Computed values

- xenotime-type O4PSc: G0W0 from r2SCAN smallest direct quasiparticle gap from G0W0 on top of r2SCAN 8.29 eV, energy of the minimum direct gap above E_g in r²SCAN-based G₀W₀ 0.27 eV
- HKS in I4/m, start: r²SCAN: G0W0 from r2SCAN smallest direct quasiparticle gap from G0W0 on top of r2SCAN 5.79 eV, energy of the minimum direct gap above E_g in r²SCAN-based G₀W₀ 0.00 eV
- Na8(O2)(PO4)2 in P-1, start: r²SCAN: G0W0 from r2SCAN smallest direct quasiparticle gap from G0W0 on top of r2SCAN 6.66 eV, energy of the minimum direct gap above E_g in r²SCAN-based G₀W₀ 0.00 eV
- BeS2Zn in Pmc2_1, start: r²SCAN: G0W0 from r2SCAN smallest direct quasiparticle gap from G0W0 on top of r2SCAN 5.04 eV, energy of the minimum direct gap above E_g in r²SCAN-based G₀W₀ 0.06 eV
- NaLuO2 in R-3m: G0W0 from r2SCAN smallest direct quasiparticle gap from G0W0 on top of r2SCAN 6.45 eV, energy of the minimum direct gap above E_g in r²SCAN-based G₀W₀ 0.00 eV
- BaBiIO2 in Cmcm, start: r²SCAN: G0W0 from r2SCAN smallest direct quasiparticle gap from G0W0 on top of r2SCAN 4.81 eV, energy of the minimum direct gap above E_g in r²SCAN-based G₀W₀ 0.14 eV
- HfOS in P2_13, start: r²SCAN: G0W0 from r2SCAN smallest direct quasiparticle gap from G0W0 on top of r2SCAN 5.08 eV, energy of the minimum direct gap above E_g in r²SCAN-based G₀W₀ 0.76 eV
- Se2SmTl in R-3m, start: r²SCAN: G0W0 from r2SCAN (remark: 4f levels left out) smallest direct quasiparticle gap from G0W0 on top of r2SCAN 3.19 eV, energy of the minimum direct gap above E_g in r²SCAN-based G₀W₀ 0.91 eV